Computed values

- pre-reaction complex of the gas-phase ligand exchange IrF6 + TiCl4 → IrClF5 + TiCl3F, quartet state: ωB97X-D3(BJ) Ti–F separation for the bond created by the reaction 1.98 angstrom, Mayer bond order for the titanium–fluorine bond established in the course of the reaction 0.45
- gallium phosphide (space group F-43m), Tl substituting for Ga at the (110) antiphase boundary, boundary with a lateral offset from the ideal structure, 0 charge state, energy at its bulk site set to zero: HSE06 on r2SCAN geometries (VASP) (remark: not checked against measurements; the reference site may not be converged) E_site at d = 0.9 Å from the fault center (neighbors: 3 P, 1 Ga) -0.250 eV, E_seg (2.9 Å from the fault midplane, coordinated by 4 P) -0.115 eV
- HZO (space group Pc), aluminum at the hafnium position (Al_Hf), polar orthorhombic phase, Hf and Zr in alternate (001) planes, charge +1, spin 1, about C1 symmetry, nucleus: O with 2 Hf at 2.09 to 2.19 Å, 1 Zr at 2.23 Å and 1 O at 2.26 Å, 4.97 Å from the atom with the most spin: DD-PBE0 on HSE06 geometries (remark: a lower, rearranged state exists) isotropic ¹⁷O hyperfine constant A_iso -27.0 MHz, axial component of the ¹⁷O hyperfine tensor, (A∥ − A_iso)/2 -28.9 MHz, oxygen-17 quadrupole coupling constant (QCC) -4.67 MHz, site spin magnetisation (Voronoi-cell integration) 0.354 electrons
- amorphous In-Ga-Zn oxide (In:Ga:Zn = 2:1:1), O atom (bonded to 2 In and 1 Ga; 2.91 Å from the defect) at interstitial H (charge -1; as H on metal; nearest metals Zn at 1.7 Å, Zn at 1.7 Å, In at 2.5 Å, Ga at 3.0 Å and Zn at 3.2 Å): HSE06 on r2SCAN geometries (remark: such values missed their lab check; a learned potential made the glass; usually not the lowest form at this charge) NQCC C_Q for ¹⁷O 4.25 MHz
- CHF3 on partially silylated alpha-cristobalite SiO2(101) with 2.4 OSiMe3 and 2.4 OH per nm², undissociated, 0.61 molecules/nm²: rev-vdW-DF2//r2SCAN+rVV10 (remark: not checked against measurements; one of several forms of this termination) E_ads (negative for stable adsorption) -0.28 eV
- gas-phase reaction Hf(MeCp)2(CH3)2 + Si(NH2)4 → Hf(MeCp)2(CH3)(NH2) + Si(CH3)(NH2)3, second reactant: a molecular model of an amino group; surface modeled: silicon nitride: PW6B95-D3(BJ)//ωB97X-D3(BJ) (remark: not checked against measurements; another of the model's groups binds in the highest saddle, which may lie too low; part of the path wasn't followed, so the barrier may be higher) H(TS) − H(separated reactants) at 298 K on the singlet (S = 0) surface 63.9 kJ mol⁻¹
- calcium-doped cubic rocksalt Al0.75Sc0.25N (6.25% of cation sites) with a compensating nitrogen deficiency of 2.08% of the N sites, cell and ions relaxed to zero stress, single Al33Sc12Ca3N47 SQS cell: r2SCAN+rVV10 average AIM (Bader) charge of Al 2.52 e, average AIM (Bader) charge of Sc 1.89 e, average AIM (Bader) charge of Ca 1.37 e, average AIM (Bader) charge of N -2.33 e
- unsupported (-101) nanosheet comprising 8 cationic layers of m-ZrO2 (P21/c), +1.5% in-plane biaxial strain, unpassivated: one-shot HSE06 on r2SCAN+rVV10 orbitals and geometries (remark: not checked against measurements; the k-mesh can miss a band edge) E_vac − E_VBM averaged over both surfaces 7.37 eV, electron affinity χ (two-surface average) 1.78 eV, calculated bandgap (counting any surface states) 5.59 eV
- Si2N2O glass, one triplet O2 molecule, diffusion bottleneck in a single cell, its center 1.54 Å from the closest atom of the guest-free glass, closest contact d(O–N) = 2.22 Å: PBE0-D3(BJ) on r2SCAN+rVV10 geometries (remark: not checked against measurements; a learned potential made the glass; the search can miss sites where the gas takes an electron or reacts; for the intact gas, which may also react with the glass; the gas reacts beyond the saddle) permeation barrier (highest point on the lowest-barrier path through the glass, relative to the free gas) 3.73 eV, Ea for diffusion (highest transition state on the easiest route through the glass vs. the most stable site) 3.23 eV
- the reactant complex of the gas-phase protolysis Ti(N(CH3)2)4 + HCOOH → Ti(N(CH3)2)3(HCOO) + HN(CH3)2, singlet: r2SCAN-D4//ωB97X-D3(BJ) (remark: not checked against measurements) enthalpy at 298 K with respect to the infinitely separated reactants -53.5 kJ mol⁻¹
- IrAl (space group Pm-3m), bound O–vacancy pair, with the vacancy on the Al site,, O coordinated by 4 Al and 1 Ir, one Ir displaced from its site onto the Al sublattice, vacancy formation energy included, O referenced to O2 gas and removed Al to elemental Al: r²SCAN (remark: not checked against measurements; the real crystal is probably full of vacancies, unlike this ideal one) E_sol (no ZPE) 1.96 eV, dissolution energy including zero-point vibrational energy 1.98 eV
- gas-phase proton-transfer reaction SiH3N(CH3)2 + N2H4 → SiH3NHNH2 + HN(CH3)2: transition-state theory with Eckart tunneling on PW6B95-D3(BJ)//ωB97X-D3(BJ) (remark: the same calculation in ωB97M-V missed its lab check on rates) decadic logarithm of the reaction rate constant in cm³ per molecule per second at 100 °C in the high-pressure limit -28.4, decadic logarithm of the reaction rate constant in cm³ per molecule per second at 200 °C in the high-pressure limit -25.7, decadic logarithm of the reaction rate constant in cm³ per molecule per second at 300 °C in the high-pressure limit -23.8, decadic logarithm of the reaction rate constant in cm³ per molecule per second at 400 °C in the high-pressure limit -22.4
- gaseous SnH2(OMe)⁻, anion of: dihydrido(methoxo)tin: ωB97M-V//ωB97X-D3(BJ) lowest-energy spin multiplicity 1
- O vacancy near the amorphous ZrO2/amorphous SiO2 interface, 0.3 Å into the amorphous ZrO2 from interface 1, total charge +2, reaction: H in the O vacancy + H on a nearby anion → the vacancy + H2: r2SCAN + transition-state theory with a kT/h prefactor (remark: one path at one site in one model; not checked against measurements) decadic logarithm of the ZPVE-corrected rate constant of the reverse reaction in s⁻¹ at 125 °C -7.7, decadic logarithm of the ZPVE-corrected rate constant of the reverse reaction in s⁻¹ at 400 °C 1.0
- 2H-tungsten diselenide (space group P6_3/mmc), rhenium at the tungsten position (Re_W), 2H polytype, at the measured lattice, charge +1, atom: Se with 1 Re at 2.51 Å and 2 W at 2.52 Å, 2.5 Å from the defect: HSE06 ΔSCF on r2SCAN geometries (remark: such values missed their lab check, which had only other elements) Se 3d BE shift vs. pristine crystal 0.59 eV
- reaction Mo(CH2CHCH2)Cp(CO)2* → Mo(CH2CHCH)Cp(CO)2* + H* on Mo(110) precovered with 2.9 CH2CHCH2 per nm², periodic surface cell of 1.75 square nanometres: harmonic transition-state theory on optB88-vdW//rev-vdW-DF2 (remark: the same calculation in rev-vdW-DF2 missed its lab check on clean surfaces' barriers; the layer rearranges into a higher form than its reference, and a lower one may exist; the search may have missed a lower arrangement of the layer; only an estimate, as no saddle converged; may be too fast, as any rise to the separated fragments isn't counted) log10(reaction probability per collision from the gas) at 300 °C, site blocking by the layer ignored 0.0
- surface reaction MoO2Br2_ad → MoO2Br_ad + Br_ad on Si-terminated MoSi2(112) (tetragonal phase) in the presence of 12.1 coadsorbed O per nm², periodic surface cell of 1.24 square nanometres: optB88-vdW//rev-vdW-DF2 (remark: the same calculation in rev-vdW-DF2 missed its lab check on clean surfaces' barriers; the surface itself rearranges; the layer has a lower arrangement that the search missed; the layer rearranges into a higher form than its reference, and a lower one may exist; may include a further rebuilding of the surface) transition-state energy relative to the separately adsorbed products 2.02 eV
- Al,Ge-codoped polar orthorhombic (Pca2_1) Hf0.5Zr0.5O2 with Al on 6.25% and Ge on 3.12% of the cation sites and compensating vacancies on 1.56% of the O sites, zero external stress, one Zr15Hf14Al2GeO63 SQS supercell, one domain, index 1 for the long axis and 3 for the polar axis, pointing along P relative to fluorite: HSE06 (remark: not checked against measurements; the polar phase is strongly distorted) thin-film piezoelectric coefficient d33,f along c, substrate-clamped -3.86 pm/V
- the gas-phase ion-pair formation e⁻ + Htriaz → (CH3)2CHNN⁻ (as loosely held pieces) + NHiPr⁺ (rearranged) + e⁻, parent molecule: 1,3-diisopropyltriazene: B2GP-PLYP-D3(BJ)//ωB97X-D3(BJ) (remark: not checked against measurements) Eth (thermochemical, 0 K) 6.01 eV
- bare Mo(110) vs. a-TiO2 (4.1 OH/nm²), initial uptake of MoO2Cl2 after the inhibitor (dimethylamino)trimethylsilane (100 Pa; a full layer wherever it stays), gas-phase precursor at a pressure of 10 Pa: transition-state theory on rev-vdW-DF2//r2SCAN+rVV10 (no better than guessing on published processes) (remark: this method missed its lab check on sticking probabilities; first steps on ideal surfaces, not a film's selectivity; one patch of a glass that a learned potential made; the limits are for a further step that takes 1 s or no time; this approach missed its lab check on selectivity; uptake on Mo(110) may be too high; uptake on TiO2 may be too low) lower estimate of log10 of the relative uptake rate, Mo(110) vs. TiO2, at T = 400 °C 12.5, lower estimate of log10 of the relative uptake rate, Mo(110) vs. TiO2, at T = 550 °C 11.0, upper estimate of log10 of the uptake rate on Mo(110) relative to TiO2 at 400 °C 15.5, upper estimate of log10 of the uptake rate on Mo(110) relative to TiO2 at 550 °C 15.9
- GeCl(OH)4- + Cl- + H+ = GeCl2(OH)3- + H2O (aqueous): LC-ωPBE-D3(BJ)/SMD//B3LYP-D4 with no outer waters and a literature proton hydration energy (remark: not checked against measurements, and ωB97M-V/SMD's mean absolute error on binding constants is 8.1 log units) decadic logarithm of Keq at 25 °C 8.9
- Ga2O3 in the amorphous phase, Ga atom (bonded to 4 O at 1.86 to 1.91 Å), melt-quench model no. 2, without defects: r2SCAN with semicore states (remark: such values missed their lab check; a learned potential made the glass) C_Q(⁷¹Ga) 9.1 MHz
- otherwise H-covered 2×1 Si(001) under an in-plane strain of −3.0%, reaction Cl* + H* → HCl(g) (recombinative desorption) at the two atoms of one dimer (Si-Cl and Si-H), 2.22 nm² simulation cell: transition-state theory on rev-vdW-DF2//r2SCAN+rVV10 (remark: r2SCAN+rVV10 missed its lab check on barriers; the products lie above the transition state; the saddle may be that of another motion) log₁₀ of the first-order rate constant for barrier crossing at 400 °C, in s⁻¹ -4.2, log₁₀ of the first-order rate constant for barrier crossing at 600 °C, in s⁻¹ 0.2, log₁₀ of the first-order rate constant for barrier crossing at 800 °C, in s⁻¹ 2.9, log₁₀ of the first-order rate constant for barrier crossing at 1000 °C, in s⁻¹ 4.8
- beta-Si3N4 (space group P63/m), C on N's site next to interstitial H, charge -1, spin 1/2, on the N site with 3 Si at a mean 1.74 Å, about Cs symmetry, nucleus: N with 3 Si at 1.71 to 1.74 Å, 1.74 Å from the atom with the most spin, mean of 2 alike, the lower in isotropic coupling's size of 2 such: r2SCAN on HSE06 geometries (remark: this charge is never the stable one) ¹⁴N quadrupole coupling constant e²qQ/h -2.32 MHz, site spin magnetisation (Voronoi-cell integration) 0.041 electrons
- an isolated pair of neutral Ni and Ba atoms, lowest electronic state found, positive if the Ba end is positive: scalar-relativistic r2SCAN dipole moment μ at an interatomic distance of 0.7 Å 2.07 D, dipole moment μ at an interatomic distance of 0.8 Å 0.98 D, dipole moment μ at an interatomic distance of 0.9 Å 1.86 D, dipole moment μ at an interatomic distance of 1 Å 3.38 D, dipole moment μ at an interatomic distance of 1.1 Å 4.48 D, dipole moment μ at an interatomic distance of 1.2 Å 5.06 D
- hafnium oxide, primary knock-on hafnium atom, monoclinic baddeleyite structure, axes a < b < c, β = 99°, bonded to 7 O, 192-atom cell at 0 K, kicked about 3° off [100], 33° from pointing at a bonded neighbour, on a line that passes 1.1 Å from the O atom 1.7 Å ahead, one trajectory after a recoil of 14.3 eV: r²SCAN (remark: not checked against measurements; may be off, as a trajectory didn't conserve energy well) maximum potential energy along the trajectory relative to the perfect crystal 10.97 eV
- the reaction NH* + O* → OH* + N* on Rh(211): harmonic transition-state theory on rev-vdW-DF2 (remark: this method missed its lab check on barriers) log10(kf/s⁻¹) at 200 °C, per site at unit coverages 8.0, log10(kf/s⁻¹) at 300 °C, per site at unit coverages 8.8, log10(kf/s⁻¹) at 400 °C, per site at unit coverages 9.4, log10 kb (s⁻¹ per site, unit coverages) at 300 °C 6.5
- gas-phase dissociation nBuNH2 → CH3CH2CH2CH2NH + H, parent molecule: butylamine: PBE0-D3(BJ)//ωB97X-D3(BJ) (remark: not checked against measurements) dissociation energy at 0 K 4.04 eV
- the gas-phase dissociative ionization e⁻ + Si(NMe2)(OH) → Si(OH)⁺ + NMe2 + 2 e⁻: CCSD(T)//ωB97X-D3(BJ) (remark: not checked against measurements) Eth (thermochemical, 0 K) 10.69 eV
- a-In–Ga–Zn–O with cation ratio In:Ga:Zn = 3:1:2, In atom (bonded to 6 O at 2.07 to 2.36 Å), melt-quench model no. 4, without defects: r2SCAN with semicore states (remark: such values missed their lab check, which had only other elements; a learned potential made the glass) ¹¹⁵In NMR quadrupolar coupling parameter C_Q -229 MHz
- IrAl/Al0.67Sc0.33N/IrAl stack in short circuit ((0001)-oriented wurtzite film, Al-terminated (001) electrodes), 8-cation-layer monodomain film, minority cations ordered in zigzag chains, sharp interfaces, CsCl-structure IrAl electrodes strained to the film lattice: r2SCAN+rVV10 (remark: not checked against measurements; the electrode is strained by up to 5.7%) bulk-normalized out-of-plane polarization at the film's midplane 106 %
- pair of neutral Sc and Hg atoms in vacuum, lowest state found, E(AB) − E(A) − E(B): scalar-relativistic r2SCAN (remark: not checked against measurements) interaction energy at a separation of 0.3 Å 9496.4 eV, interaction energy at a separation of 0.35 Å 6374.1 eV, interaction energy at a separation of 0.4 Å 4383.9 eV, interaction energy at a separation of 0.45 Å 3095.3 eV, interaction energy at a separation of 0.5 Å 2249.4 eV, interaction energy at a separation of 0.6 Å 1264.2 eV